* zinc tantalate (ZnTa2O6) (#136): vdW-DF2 theoretical energy band gap 2.77 eV; vs measured: ZnTa2O6 (Pbcn): band gap = 4.36 eV
* C10H12N2 (#9), at a pressure of 1.5 GPa: evGW@r2SCAN theoretical energy band gap 5.34 eV